- trigonal Se₄SnTi in P3̄m1, antimony-on-tin substitution, 1 of 6 replaced: PET-MAD-S 1.6+D3(BJ) (machine-learned potential) substitution energy E_sub 0.77 eV
- tetragonal SiTaTe in P4/nmm, neutral silicon-on-tantalum antisite defect, supercell size: 24 atoms: rVV10 density of states N(E) averaged over approximately EF ± 0.4 eV 0.410 states/eV per atom
- CoNb₂, thin film exposing the (101) face, thickness ≈ 10 Å: BLYP density of states N(E) averaged over approximately EF ± 0.2 eV 1.171 states/eV per atom
- Ti2PdSi2 in C2/m, As substituting for Si (next to 3 Pd, 1 Si and 5 Ti), 1 in 12: WC density of states N(E) averaged over approximately EF ± 0.4 eV 0.621 states/eV per atom
- BaIn2Te4 in I422, (100) surface, 16.9 Å film: r²SCAN+D3(BJ)-ATM valence band maximum below the vacuum level 5.70 eV
- tetragonal Pb₃Se₂SnTe₂ in P4mm, neutral tellurium monovacancy (next to 6 Pb), supercell size: 32 atoms: HSE06 calculated HOMO-LUMO gap 0.000 eV
- rhombohedral C₃OSc₈ in R3̄m, neutral scandium monovacancy (next to 2 C and 1 O), supercell size: 48 atoms: PBEsol density of states N(E) averaged over approximately EF ± 0.4 eV 0.732 states/eV per atom
- cubic AgMg₂Y(110) surface in F4̄3m, 7.4 Å thin film: HSEsol+SOC density of states N(E) averaged over approximately EF ± 0.2 eV 0.638 states/eV per atom
- orthorhombic perovskite BaHfS₃(001) surface, 13.8 Å thin film: PET-OMat-S (machine-learned potential) surface energy σ 0.49 J m⁻²
- rhombohedral AuBaInZn(112̄0) surface in R3m, 4.5 Å thin film: HSE06 (remark: doubtful: the gap is so narrow that the bands may be crossed or inverted) calculated Eg 0.02 eV
- NbAu2 in I4/mmm: PBEsol+DMFT calculated Eg 0.00 eV
- SrPd4Si2 in P42/mnm: LDA density of states N(E) averaged over approximately EF ± 0.4 eV 0.462 states/eV per atom
- fluorite-type PtSn2 in Fm-3m, (311) surface, 7.8 Å film: PBEsol calculated Eg 0.00 eV
- orthorhombic CoSi(100) surface in Pnma, 7.9 Å thin film: LDA (remark: doubtful) work function 5.12 eV [measured: CoSi (P213): work function = 4.87 eV (polycrystal)]
- TiTaNb2Co8 in P-4m2, Pb substituting for Nb, 1 in 4: r2SCAN (remark: doubtful) total magnetic moment per cell 21.17 μB
- In2Te3 in R-3c, (10-11) surface, 9.2 Å film: r2SCAN mean nearest-neighbour distance 2.867 Å, film thickness (nucleus to nucleus) 7.399 Å, minimum nearest-neighbour distance 2.842 Å
- tetragonal Ba₃Fe₂O₉Sn in P4/mmm, neutral barium monovacancy (site 1 of 2), 30-atom supercell, referenced to the pure elements: PBEsol formation energy 7.93 eV
- Ge4STe3 in Cm, neutral S vacancy (site 1 of 2), 32-atom cell, from the pure elements: HSE06 formation energy 1.62 eV
- double perovskite Ba₂MgMoO₆, calcium-on-magnesium substitution, 1 of 4 replaced: r2SCAN substitution energy E_sub -0.02 eV
- cubic Fe₄NbTi in F4̄3m, neutral iron-on-niobium antisite defect, supercell size: 24 atoms: r2SCAN (remark: doubtful) mean outward displacement of first-shell atoms from the defect site -0.032 Å, maximum host-atom displacement 0.110 Å
- trigonal CMo₄N₄Ta in P3m1, neutral tantalum-on-molybdenum antisite defect (site 1 of 4), supercell size: 40 atoms: vdW-DF3-opt2 density of states N(E) averaged over approximately EF ± 0.4 eV 0.386 states/eV per atom
- Ir3Pt in R-3m, (11-20) surface, 5.5 Å film: LDA work function 5.08 eV
- Zr2TaC2N in P3m1, Si substituting for C (next to 3 Ta and 3 Zr), 1 in 8: SCAN+rVV10 density of states N(E) averaged over approximately EF ± 0.4 eV 0.233 states/eV per atom
- cubic AsCu₃S₄ in P4̄3m, neutral sulfur monovacancy, supercell size: 32 atoms: vdW-DF2 density of states N(E) averaged over approximately EF ± 0.4 eV 0.344 states/eV per atom